Relaxed structures from a DFT study of gaseous MgCpPh; name: (cyclopentadienyl)(phenyl)magnesium

They can include metastable forms and fragments. An ion may have rearranged or come apart. Learned potentials proposed many of the starting structures.

The neutral form of MgCpPh (11 C, 10 H and 1 Mg atoms, singlet), relaxed in ωB97X-D3(BJ):
22
pbc="F F F"
Mg 0.126 0.314 0.912
C 0.213 2.088 2.393
C -0.801 1.195 2.84
C -0.18 -0.04 3.177
C 1.217 0.09 2.94
C 1.46 1.405 2.455
H 0.063 3.125 2.086
H -1.863 1.426 2.934
H -0.683 -0.922 3.577
H 1.973 -0.675 3.123
H 2.434 1.826 2.203
C -0.627 -1.648 -1.318
C -0.811 -2.106 -2.626
C -0.513 -1.273 -3.706
C -0.03 0.015 -3.464
C 0.148 0.458 -2.15
C -0.142 -0.354 -1.033
H -0.874 -2.336 -0.499
H -1.19 -3.118 -2.805
H -0.655 -1.625 -4.732
H 0.207 0.677 -4.303
H 0.529 1.477 -2.004

The cation of MgCpPh (11 C, 10 H and 1 Mg atoms, charge +1, doublet), relaxed in ωB97X-D3(BJ):
22
pbc="F F F"
Mg 0.103 0.032 0.189
C -0.264 1.867 1.447
C -1.25 0.891 1.776
C -0.583 -0.246 2.318
C 0.817 0.028 2.327
C 1.014 1.333 1.789
H -0.457 2.868 1.058
H -2.331 1.016 1.682
H -1.063 -1.144 2.711
H 1.595 -0.626 2.724
H 1.97 1.853 1.704
C 0.471 -2.075 -1.184
C -0.839 -1.637 -1.48
C -1.048 -0.363 -2.04
C 0.038 0.489 -2.314
C 1.356 0.073 -2.022
C 1.499 -1.194 -1.479
H 0.653 -3.058 -0.739
H -1.692 -2.286 -1.259
H -2.065 -0.028 -2.256
H -0.137 1.481 -2.74
H 2.212 0.728 -2.211

The anion of MgCpPh (11 C, 10 H and 1 Mg atoms, charge -1, doublet), relaxed in ωB97X-D3(BJ):
22
pbc="F F F"
Mg -0.285 -0.712 1.403
C -0.14 1.738 1.729
C -0.819 1.205 2.858
C 0.097 0.395 3.578
C 1.334 0.41 2.883
C 1.187 1.247 1.744
H -0.576 2.386 0.967
H -1.86 1.391 3.129
H -0.125 -0.177 4.48
H 2.24 -0.124 3.176
H 1.955 1.449 0.995
C -0.676 -1.919 -1.477
C -0.68 -1.988 -2.877
C -0.274 -0.884 -3.633
C 0.133 0.276 -2.968
C 0.129 0.319 -1.567
C -0.274 -0.77 -0.764
H -1.003 -2.806 -0.917
H -1.002 -2.907 -3.381
H -0.274 -0.928 -4.728
H 0.456 1.152 -3.544
H 0.457 1.25 -1.086

The neutral form of MgPh (6 C, 5 H and 1 Mg atoms, doublet), relaxed in ωB97X-D3(BJ):
12
pbc="F F F"
Mg -0.404 -1.599 3.028
C 0.052 0.759 1.101
C 0.216 1.411 -0.117
C 0.174 0.687 -1.302
C -0.032 -0.686 -1.257
C -0.195 -1.324 -0.032
C -0.158 -0.625 1.183
H 0.091 1.36 2.009
H 0.376 2.485 -0.143
H 0.302 1.191 -2.255
H -0.067 -1.259 -2.179
H -0.354 -2.401 -0.037

The cation of MgPh (6 C, 5 H and 1 Mg atoms, charge +1, singlet), relaxed in ωB97X-D3(BJ):
12
pbc="F F F"
Mg -0.388 -1.551 2.947
C 0.052 0.774 1.118
C 0.213 1.411 -0.107
C 0.17 0.676 -1.285
C -0.034 -0.697 -1.249
C -0.196 -1.347 -0.03
C -0.152 -0.608 1.156
H 0.089 1.372 2.024
H 0.373 2.482 -0.137
H 0.297 1.177 -2.238
H -0.069 -1.269 -2.169
H -0.355 -2.42 -0.029

The anion of MgPh (6 C, 5 H and 1 Mg atoms, charge -1, singlet), relaxed in ωB97X-D3(BJ):
12
pbc="F F F"
Mg -0.415 -1.652 3.14
C 0.052 0.758 1.086
C 0.215 1.416 -0.132
C 0.175 0.695 -1.321
C -0.03 -0.68 -1.267
C -0.192 -1.311 -0.034
C -0.157 -0.627 1.191
H 0.091 1.362 1.996
H 0.374 2.493 -0.158
H 0.301 1.197 -2.276
H -0.064 -1.258 -2.189
H -0.351 -2.392 -0.037
